Calculated properties

formula	symmetry	functional	energy of Cr³⁺'s ⁴T2 band [eV]	energy of Cr³⁺'s ⁴T1(F) band [eV]
Ba2Sc2O5	Pbcm	NEVPT2	1.73	2.73
Al8Sc7NaRb2F48	#166	NEVPT2	1.72	2.68